Calculated properties

Task: estimate the PET-OMAD-S (machine-learned potential) result for Ga5P2As2Sb [R3m] (+3% biaxial strain in the (0001) plane, other dimensions held).
Answer: strain energy per atom 18.66 meV per atom and average in-plane normal stress (+ tensile, − compressive) 4.074 GPa

Task: estimate the LDA result for Ge2 Pb1 Si1 [P3m1, trigonal] (biaxially strained by -1.5% in the (0001) plane) (remark: doubtful: it includes the strain energy of another functional's geometry).
Answer: strain energy per atom -7.370 meV per atom

Task: estimate the r²SCAN result for A15 Nb3Au (ε = -3% along [111], all other strain components zero).
Answer: strain energy per atom 13.69 meV per atom and uniaxial stress (tension positive) -8.372 GPa

Task: estimate the PET-OMat-S (machine-learned potential) result for Mn3Fe2RuAs3 (manganese iron ruthenium arsenide) [Amm2, orthorhombic] ([100] axis strained uniaxially by -0.8%).
Answer: strain energy per atom 0.259 meV per atom and uniaxial stress (tension positive) -0.691 GPa

Q: What does PBE give for W2MoSi6 [C222] (+2.4% biaxial strain in the (100) plane)?
A: The strain energy per atom is 22.73 meV per atom and the average in-plane normal stress (+ tensile, − compressive) is 10.53 GPa.

Task: estimate the SevenNet-0 (machine-learned potential) result for Mg4 Se3 Te1 [R3m, rhombohedral] (-3% biaxial strain in (0001), no Poisson relaxation).
Answer: strain energy per atom 17.83 meV per atom and average in-plane normal stress (+ tensile, − compressive) -3.525 GPa

Q: What does PBE give for a sheet of CdMgCl4 (+3.2% biaxial strain in its plane)?
A: The strain energy per atom is 8.941 meV per atom and the mean in-plane stress (σ_xx + σ_yy)/2 (negative in compression) is 1.230 N/m.

Q: What does PET-OMat-S (machine-learned potential) give for ZrTiSi2 (zirconium titanium silicide) [Pmc21, orthorhombic] ([001] axis strained uniaxially by -1%)?
A: The strain energy per atom is 0.782 meV per atom and the uniaxial stress (tension positive) is -1.555 GPa.

Task: estimate the GFN1-xTB (tight binding) result for As3 Ga2 In5 P4 [R3m, rhombohedral] (biaxially strained by +1% in the (11-20) plane).
Answer: strain energy per atom 1.663 meV per atom and average in-plane normal stress (+ tensile, − compressive) 1.065 GPa

Task: estimate the PBE result for Na2HCl [R-3m] (+1% biaxial strain in the (10-10) plane).
Answer: strain energy per atom 0.408 meV per atom and average in-plane normal stress (+ tensile, − compressive) 0.391 GPa

Q: What does PBE+D3 give for Hg1 Se1 Te1 Zn1 [Pmm2, orthorhombic] (biaxially strained by +1% in the (100) plane)?
A: The strain energy per atom is 1.252 meV per atom and the average in-plane normal stress (+ tensile, − compressive) is 0.825 GPa.

Task: estimate the PBE result for a free-standing 2D crystal of Bi1 Ge2 S5 Sb1 (biaxially strained in plane by +0.75%).
Answer: strain energy per atom 0.876 meV per atom and mean in-plane stress (σ_xx + σ_yy)/2 (negative in compression) 1.244 N/m

Q: What does PET-MAD-S 1.6 (machine-learned potential) give for gallium antimonide [I-4m2, tetragonal] ([110] axis strained uniaxially by -0.75%)?
A: The strain energy per atom is 0.452 meV per atom and the uniaxial stress (tension positive) is -0.798 GPa.

Task: estimate the PBEsol result for AgAlSSe [R3m] (-1.5% biaxial strain in the (0001) plane).
Answer: strain energy per atom 2.966 meV per atom and average in-plane normal stress (+ tensile, − compressive) -1.338 GPa

Task: estimate the PET-MAD-S 1.6+D3(BJ) (machine-learned potential) result for Bi1 Sb3 Te6 [R3m, rhombohedral] ([1-100] axis strained uniaxially by +1.2%).
Answer: strain energy per atom 0.560 meV per atom and uniaxial stress (tension positive) 0.468 GPa

Task: estimate the GFN1-xTB (tight binding) result for Sn3Si7 (tin silicide) [I-4m2, tetragonal] ([001] axis strained uniaxially by -1.5%).
Answer: strain energy per atom 1.069 meV per atom and uniaxial stress (tension positive) -0.921 GPa